DFT results

According to PBE, the (0001) surface of akimotoite (magnesium metasilicate) in R-3, rhombohedral (13.7 Å thick layer) has an E_vac − E_CBM of 1.06 eV. According to HSE06@PBE, the (100) surface of Ca2 Ge1 Si1 Sr2 in Pmn21, orthorhombic (9.8 Å thick layer) has an E_vac − E_CBM of 2.47 eV.